{"compound": "LaGa0.75Sc0.25O3/Ba0.5Sr0.5TiO3 on SrTiO3(001)", "method": "a dielectric-dependent hybrid+SOC", "remark": "this method failed a lab check: barrier for electrons", "electron barrier from the first layer into the second [eV]": -2.923}
{"compound": "RuB2 (100) (Pmmn)/KErS2 (0001) (R-3m)", "method": "r2SCAN+rVV10", "remark": "this method failed a lab check: work of separation", "work of separation [J/m²]": 0.41}
{"compound": "ZnS (110) (F-43m)/CuCl (110) (F-43m) heterostructure", "method": "HSE06", "remark": "not checked against measurements", "valence offset (film less substrate) [eV]": -1.05, "conduction offset (film less substrate) [eV]": 0.00}
{"compound": "MoSe2 monolayer/amorphous ErO0.91N0.39 interface", "method": "dielectric-dependent PBE0", "remark": "a learned potential made the glass; this method failed its lab check; 4f levels left out", "calculated insulator gap [eV]": 3.453}
{"compound": "substitutional C on the Si site at the GaP/Si(001) interface", "system": "0.84×10¹⁴ per cm²", "method": "r2SCAN", "segregation energy (from the interior of Si) [eV]": -0.40, "shift of the band offsets (GaP less Si) [eV]": 0.02}
{"compound": "Ca2Ta2O7 (110) (Fd-3m)/LiTa3O8 (110) (C2/c) heterostructure", "method": "r2SCAN+rVV10 with HSE06 band edges", "valence offset (film less substrate) [eV]": 1.51, "conduction offset (film less substrate) [eV]": 0.32}
{"compound": "AgAlS2 (103) (I-42d)/GeS (001) (Pnma) heterostructure", "method": "r2SCAN+rVV10 with HSE06 band edges", "valence offset (film less substrate) [eV]": -1.55, "conduction offset (film less substrate) [eV]": -0.05}
{"compound": "NiSb (10-11) (P6_3/mmc)/Bi4Se3 (0001) (R-3m)", "method": "r2SCAN+rVV10", "work of separation [J/m²]": 1.19, "shortest distance across [Å]": 2.31, "contact potential [eV]": -0.55}